Simulation summary

Task: estimate the r2SCAN+rVV10 result for Tl2CrCl4 (space group Cmce) (remark: the magnetic order is undecided).
Answer: largest atomic moment 3.43 μB, magnetisation 0.25 T and lead of parallel spins over the best other order 0.0 meV per magnetic atom

Q: What does DFT-r2SCAN give for ThPb (space group P4/mmm, no. 123)?
A: The magnetic moment is 0.00 μB per atom.

Task: estimate the DFT-r2SCAN result for CaIrIn (space group Pnma).
Answer: bulk modulus 90 GPa

Q: What does DD-r2SCANH with spin-orbit coupling give for Cu3In3SiSe8 (space group P-4, no. 81)?
A: The theoretical band gap is 1.35 eV.

Task: estimate the DFT-r2SCAN result for TlAgF6 (space group P-1).
Answer: density 6.51 g/cm³, energy above competing phases 36 meV/atom and cohesive energy 2.83 eV/atom

Task: estimate the DFT-PBE result for Ca2Ir2Ge (space group Immm, no. 71).
Answer: volume 20.8 Å³ per atom

Task: estimate the DFT-r2SCAN result for RbTlTe2 (space group I-4, no. 82).
Answer: magnetic moment 0.00 μB per atom

Q: What does HSEsol give for Au3InCl6 (space group R-3, no. 148)?
A: The volume is 30.1 Å³ per atom.

Task: estimate the r2SCAN+U result for LiBe2CrO4 (space group R-3m, no. 166).
Answer: magnetic moment 0.00 μB per atom

Q: What does DFT-r2SCAN give for CrVMoO6 (space group C2/m, no. 12)?
A: The theoretical least direct gap is 0.23 eV.

Task: estimate the DFT-PBE result for CsBa2TaW2O8N2 (space group P4/mmm, no. 123).
Answer: volume 16.2 Å³ per atom

Task: estimate the DFT-r2SCAN result for Sr2PdTeO6 (space group P21/c, no. 14).
Answer: density 6.28 g/cm³ and cohesive energy 4.62 eV/atom

Q: What does DFT-r2SCAN give for Na2MgI4 (space group I-4, no. 82)?
A: The formation energy is -1.31 eV per atom.

Task: estimate the DFT-r2SCAN result for Sr3Cu4As4 (space group Immm).
Answer: ratio of the density of states at the Fermi level to its mean on the emptier side 0.82 and mean density of states on the emptier side 0.17 per eV per atom

Task: estimate the r2SCAN+U result for AgCoPdCl6 (space group Cm, no. 8).
Answer: formation energy -0.72 eV per atom

Task: estimate the r2SCAN+rVV10 result for KCo2O4 (space group P21/m, no. 11).
Answer: formation energy -1.51 eV per atom

Q: What does DFT-r2SCAN give for K2NaAlAs2 (space group Ibam)?
A: The volume is 27.1 Å³ per atom.

Q: What does DFT-PBE give for ZrTa2S6 (space group P-31m)?
A: The formation energy is -1.19 eV per atom.

Task: estimate the r2SCAN+rVV10 result for CsCuWSe4 (space group I-4, no. 82).
Answer: magnetic moment 0.00 μB per atom

Q: What does r2SCAN+U give for Sr2CoO2Cl2 (space group I4/mmm, no. 139)?
A: The largest atomic moment is 2.48 μB, the magnetisation is 0.00 T and the lead of parallel spins over the best other order is -100 meV per magnetic atom.

Q: What does DFT-r2SCAN give for HfGeTe (space group P4/nmm, no. 129)?
A: The density is 8.83 g/cm³, the energy above competing phases is -23 meV/atom, the cohesive energy is 4.93 eV/atom and the states at Fermi level is 0.20 per eV per atom.
In the lab, it shows a density of 9.88 g/cm³ (tetragonal, X-ray density).

Q: What does r2SCAN+rVV10 give for Na2ZnIn2S5 (space group C2/m, no. 12)?
A: The density is 4.24 g/cm³, the energy above competing phases is 121 meV/atom and the cohesive energy is 3.43 eV/atom.

Q: What does r2SCAN+rVV10 give for Cs2ReCl4F2 (space group C2/m, no. 12)?
A: The formation energy is -2.05 eV per atom.

Task: estimate the DFT-r2SCAN result for LuReMn (space group Imma, no. 74).
Answer: magnetic moment 0.00 μB per atom